First-principles data

| crystal | space group | case | theory | average binding energy per Li atom [eV] | average voltage for complete lithium deintercalation [V] | volume expansion on Li insertion, relative to the empty host [%] | energy of the fully Li-extracted structure relative to competing phases [meV/atom] | calculated Eg of the Li-free host [eV] |
|---|---|---|---|---|---|---|---|---|
| Li7 Mn20 O40 | Cm | element: Li | r2SCANh | 4.28 | 4.28 | 5.6 | 137 | 1.60 |